[HSE06+D3] Hf3ZrS8 (space group R-3m, no. 166), +2.4% uniaxial strain along [1-100]: CBM effective mass = 0.49 m₀
[DFT-LDA] C2H18CdN2O12S2 (space group P-1, no. 2), at 0.5 GPa: CBM effective mass = 1.07 m₀
[r2SCAN meta-GGA] AlGa4NP4 (space group P1, no. 1), -2.4% biaxial strain in the (001) plane, other dimensions held: CBM effective mass = 0.34 m₀
[r2SCAN meta-GGA] KScHfTiO6 (space group F-43m, no. 216): CBM effective mass = 0.77 m₀
[HSE06+D3] WMo2Se4Te2 (space group P3m1), +3.6% uniaxial strain along [11-20]: CBM effective mass = 0.55 m₀
[r2SCAN meta-GGA] YAB (YAl3B4O12) (space group R32, no. 155) (remark: doubtful): CBM effective mass = 2.65 m₀
[r2SCAN meta-GGA] BaScCuSe3 (space group Cmcm, no. 63), +3% uniaxial strain along [100]: CBM effective mass = 0.70 m₀
[r2SCAN meta-GGA] CsSn2Br5 (space group I4/mcm, no. 140), -3% uniaxial strain along [110] (remark: doubtful): CBM effective mass = 0.41 m₀
[HSE06+D3] β-KrF2 (space group P42/mnm, no. 136), at 8 GPa: CBM effective mass = 0.80 m₀
[r²SCAN+D3(BJ)] C6Cl2N2S4 (space group P21/c, no. 14), at 4 GPa: CBM effective mass = 0.99 m₀
[DFT-LDA] SrGe2Br6 (space group C2/m): CBM effective mass = 0.54 m₀
[r²SCAN+D3(BJ)-ATM] C9H9NO2 (space group P-1), -1.2% biaxial strain in the (001) plane (remark: doubtful): CBM effective mass = 1.50 m₀
[HSE06 hybrid DFT] SrCaOsH6 (space group F-43m, no. 216): CBM effective mass = 0.73 m₀
[r2SCAN meta-GGA] Pb2AlTaO6 (space group P4/mmm) (remark: doubtful): CBM effective mass = 0.44 m₀
[MGGAC] HgZnSSe (space group P63mc, no. 186): CBM effective mass = 0.13 m₀
[TASK] B6NP5 (space group Pmm2, no. 25): CBM effective mass = 0.33 m₀
[DFT-LDA] Cs2SnCl5Br (space group I4mm), on the lattice of Cs2GeCl5Br: CBM effective mass = 0.47 m₀
[HSE06 hybrid DFT] Ga4AlBAs6 (space group P3m1, no. 156): CBM effective mass = 0.13 m₀
[GGA-PBEsol] K3NaAu2Sb2 (space group Pm): CBM effective mass = 0.27 m₀
[r2SCAN meta-GGA] Cs3BiO4 (space group Imm2, no. 44): CBM effective mass = 0.59 m₀
[AM05] Ge3Si3N8 (space group R3, no. 146): CBM effective mass = 0.37 m₀
[GGA-PBEsol] Cs2K2HfSe4 (space group C222, no. 21): CBM effective mass = 0.48 m₀
[WC] α-PbO2-type SnO2 (space group Pbcn): CBM effective mass = 0.17 m₀ [lab value: SnO2 (P42/mnm): electron mass = 0.3 m_e (density-of-states)]
[DFT-LDA] Rb2InH5 (space group P4/mmm): CBM effective mass = 0.38 m₀